DFT-PBE predicts that a (100)-oriented tetragonal GeSc$_2$Te$_4$ surface (I$\bar{4}$m2) (d$_{slab}$ = 5.9 Å) has an electron affinity of 4.20 eV.
DFT-PBEsol predicts that a (11$\bar{2}$0)-oriented trigonal Al$_2$PAs surface (P3m1) (d$_{slab}$ = 5.9 Å) has a VBM depth below vacuum of 5.59 eV.
PBEsol+D3 predicts that the point defect Pb$_{\mathrm{Al}}$ (site 4 of 4) in monoclinic GaAl$_2$N$_3$ (Cm) (on 1 of 12 sublattice sites) (remark: doubtful: it includes the strain energy of another functional's geometry) has a substitutional energy of 6.54 eV.
DFT-PBEsol predicts that the (010) surface of FeB-type TiSi (Pnma) (5.4 Å film) has a work function of 4.15 eV.
r2SCAN+rVV10 gives a (010)-oriented monoclinic NbWGe$_2$Si$_2$ surface (Cm) (d$_{slab}$ = 6.6 Å) an electronic DOS in a window of about ±0.2 eV centered on the Fermi energy of 0.503 states/eV per atom.
revPBE predicts that a (110)-oriented tetragonal NiCuAl$_2$ surface (P4/mmm) (d$_{slab}$ = 6.2 Å) has a work function of 4.55 eV.
DFT-PBEsol gives monoclinic W$_6$Mo (C2/m) a minimum atomic pair distance r$_{min}$ of 2.724 Å.
DFT-PBE predicts that tetragonal SnGeSe$_4$ (I$\bar{4}$) ((001) biaxial strain, ε$_∥$ = +1.5%) has a calculated largest gap near E$_F$ of 1.448 eV and a calculated energy gap between occupied and unoccupied states of 1.448 eV.
DFT-r2SCAN gives tetragonal Ba$_2$ZrHfO$_6$ (P4/mmm) (remark: doubtful) a reciprocal of the direction-averaged inverse hole effective mass of 1.279 mₑ.
PW91 predicts that a (11$\bar{2}$0)-oriented WC-type chromium monocarbide surface (d$_{slab}$ = 8.0 Å) (remark: doubtful: it includes the strain energy of another functional's geometry) has a γ$_{surf}$ of 3.49 J/m2.
DFT (LDA) predicts that a sheet of rhombohedral cadmium chloride (R$\bar{3}$m) (thickness of 3 layers) has an electron affinity of 4.67 eV.
WC predicts that a (0001)-oriented hexagonal Co$_3$Ga surface (P6$_3$/mmc) (d$_{slab}$ = 8.1 Å) has a work function of 4.75 eV.
PET-OMat-S (machine-learned potential) predicts that the (001) face of galena (lead sulfide) (Fm$\bar{3}$m) (d$_{slab}$ = 11.8 Å) has a γ$_{surf}$ of 0.13 J/m2.
vdW-DF-C09 predicts that Li₄N₄PbSr₃ (I4̄2m, #121) has a formation energy per atom of -0.65 eV per atom.
DFT-PBE gives rhombohedral Ge$_4$TeSe$_3$ (R3m) an atomic volume of 25.1 Å³ per atom.
DFT-r2SCAN predicts that a (10$\bar{1}$0)-oriented hexagonal dinickel phosphide surface (P$\bar{6}$2m) (d$_{slab}$ = 5.0 Å) (remark: doubtful: it includes the strain energy of another functional's geometry) has a γ$_{surf}$ of 1.45 J/m2.
DFT-PBEsol predicts that the point defect P$_{\mathrm{C}}$ in rhombohedral TiTaC$_2$ (R$\bar{3}$m) (on 1 of 14 sublattice sites) has a lattice parameter a of 3.128 Å, a c-axis lattice parameter of 15.27 Å, an avg. dopant–NN distance (6 neighbors) of 2.358 Å and a ΔV/V (per-atom volumes) of 3.268 %.
DFT-r2SCAN predicts that monoclinic YGaAlN$_3$ (Cm) has a formation energy per atom of -1.32 eV per atom.
MACE-MPA-0 (machine-learned potential) gives trigonal Sn$_2$GeSi$_9$ (P31m) a bulk modulus of 76 GPa.
r2SCAN+rVV10 predicts that a sheet of monoclinic silicon disulfide (P2$_1$/c) (thickness of 3 layers) has a conduction-band effective mass of 0.76 mₑ.
DFT-PBE predicts that the (11-20) surface of CoNiSi4 (R-3m) (3.8 Å film) (remark: doubtful) has an electronic DOS in a window of about ±0.2 eV centered on the Fermi energy of 0.505 states/eV per atom.
PBE+D3(BJ) predicts that a (010)-oriented monoclinic GaAlB$_2$N$_4$ surface (Cm) (d$_{slab}$ = 7.1 Å) has an electron affinity of 3.18 eV.
PBE+D3 predicts that a sheet of monoclinic BiInSb$_2$Te$_6$ (Cm) (thickness of 2 layers) (remark: doubtful) has a VBM depth below vacuum of 4.42 eV.
DFT-PBE predicts that the (010) surface of Ni2GeSi (P21/m) (5.1 Å film) has a work function of 4.50 eV.